hexagonal RuCo4Cu9 (P-6m2), Ag-on-Cu substitution (site 4 of 5), 3.7% Ag doping by GGA-PBEsol -> a-axis lattice constant 2.513 Å, c 29.32 Å, average distance from the impurity site to the 12 nearest atoms 2.567 Å, atomic volume change ΔΩ/Ω0 1.280 %